First-principles data

Crystal & System & Theory & Remark & Thermochemical onset at 0 K [eV] \\
\hline
gas-phase dissociative ionization e⁻ + SiCl(NMe2)2 → SiCl(NMe2) + NMe2⁺ (rearranged) + 2 e⁻ & - & r2SCAN-D4//ωB97X-D3(BJ) & not checked against measurements & 7.96 \\
gas-phase dissociative electron attachment e⁻ + ScEt2(NH2) → ScEt2 + NH2⁻ & - & PBE0-D3(BJ)//ωB97X-D3(BJ) & not checked against measurements & 3.76 \\
the gas-phase dissociative electron attachment e⁻ + SbCl2(OSiMe3) → SbCl(OSiMe3)⁻ + Cl & - & r2SCAN-D4//ωB97X-D3(BJ) & not checked against measurements & 2.12 \\
gas-phase ion-pair formation e⁻ + SeMe(OSiMe3) → SeMe⁻ + OSiMe3⁺ (rearranged) + e⁻ & - & r2SCAN-D4//ωB97X-D3(BJ) & not checked against measurements & 7.10 \\
gas-phase dissociative ionization e⁻ + SnCl2(NEtMe) → SnCl(NEtMe)⁺ + Cl + 2 e⁻ & - & CCSD(T)//ωB97X-D3(BJ) & not checked against measurements & 10.02 \\
gas-phase ion-pair formation e⁻ + Ti(CH2Ph)Cl3 → Ti(CH2Ph)Cl2⁺ (rearranged) + Cl⁻ + e⁻ & - & PBE0-D3(BJ)//ωB97X-D3(BJ) & not checked against measurements & 7.09 \\
the gas-phase dissociative electron attachment e⁻ + ZnCl(OAc) → Zn(OAc)⁻ (rearranged) + Cl & - & CCSD(T)//ωB97X-D3(BJ) & not checked against measurements & 2.75 \\
gas-phase dissociative electron attachment e⁻ + NbF4(NHtBu) → NbF3(NHtBu) + F⁻ & - & ωB97M-V//ωB97X-D3(BJ) & not checked against measurements & 1.86 \\
gas-phase dissociative ionization e⁻ + Hf(NH2)2(NMe2)2 → Hf(NH2)2(NMe2) + NMe2⁺ (rearranged) + 2 e⁻ & - & ωB97M-V//ωB97X-D3(BJ) & not checked against measurements & 9.84 \\
gas-phase dissociative electron attachment e⁻ + NbF4(NHtBu) → NbF4⁻ + NHtBu & - & PBE0-D3(BJ)//ωB97X-D3(BJ) & not checked against measurements & 1.86 \\
the gas-phase dissociative electron attachment e⁻ + MoCl5(OSiMe3) → MoCl4(OSiMe3) + Cl⁻ & - & PBE0-D3(BJ)//ωB97X-D3(BJ) & not checked against measurements & -2.19 \\
gas-phase dissociative ionization e⁻ + WCl5(NMe3) → WCl4(NMe3)⁺ + Cl + 2 e⁻ & - & PBE0-D3(BJ)//ωB97X-D3(BJ) & not checked against measurements & 9.88 \\
the gas-phase dissociative ionization e⁻ + W(CO)5(py) → W(CO)5 + pyridine⁺ + 2 e⁻ & py: pyridine & ωB97M-V//ωB97X-D3(BJ) & not checked against measurements & 10.72 \\
gas-phase dissociative ionization e⁻ + ScCl2(NHtBu) → ScCl2 + NHtBu⁺ (rearranged) + 2 e⁻ & - & ωB97M-V//ωB97X-D3(BJ) & not checked against measurements; unsure, as CCSD(T) disagrees & 9.04 \\
gas-phase dissociative ionization e⁻ + AsMe2(SMe) → AsMe2 + SMe⁺ (rearranged) + 2 e⁻ & - & CCSD(T)//ωB97X-D3(BJ) & not checked against measurements & 10.49 \\
gas-phase dissociative electron attachment e⁻ + CoCl2(NCMe) → CoCl(NCMe)⁻ (rearranged) + Cl & NCMe: acetonitrile & B2GP-PLYP-D3(BJ)//ωB97X-D3(BJ) & not checked against measurements & 2.32 \\
pyridine⁺ + SbCl3 + 2 e⁻ channel of gas-phase electron-impact ionization of SbCl3(py) & py: pyridine & PBE0-D3(BJ)//ωB97X-D3(BJ) & not checked against measurements & 9.48 \\
the gas-phase dissociative ionization e⁻ + SnCl4(NH3) → SnCl3(NH3)⁺ + Cl + 2 e⁻ & - & CCSD(T)//ωB97X-D3(BJ) & not checked against measurements & 10.39 \\
the gas-phase dissociative ionization e⁻ + MnCp(CO)(PF3) → MnCp(PF3) + CO⁺ + 2 e⁻ & - & ωB97M-V//ωB97X-D3(BJ) & not checked against measurements; a ground state's spin is unsure & 15.31 \\
gas-phase dissociative electron attachment e⁻ + OsCp2 → OsCp⁻ + Cp & - & CCSD(T)//ωB97X-D3(BJ) & not checked against measurements; a ground state's spin is unsure & 5.94 \\
gas-phase dissociative ionization e⁻ + La(iPr-fmd)3 → La(iPr-fmd)2⁺ + iPr-fmd + 2 e⁻ & iPr-fmd: N,N'-diisopropylformamidinato & PBE0-D3(BJ)//ωB97X-D3(BJ) & not checked against measurements & 8.85 \\
gas-phase ion-pair formation e⁻ + SbH(iPr)2 → SbH(iPr)⁻ + iPr⁺ + e⁻ & - & CCSD(T)//ωB97X-D3(BJ) & not checked against measurements & 8.40 \\
gas-phase dissociative ionization e⁻ + SnH(NMe2)2 → SnH(NMe2)⁺ + NMe2 + 2 e⁻ & - & CCSD(T)//ωB97X-D3(BJ) & not checked against measurements & 8.87 \\
gas-phase dissociative ionization e⁻ + BCpMe2 → BCpMe + CH3⁺ + 2 e⁻ & - & PBE0-D3(BJ)//ωB97X-D3(BJ) & not checked against measurements & 13.84 \\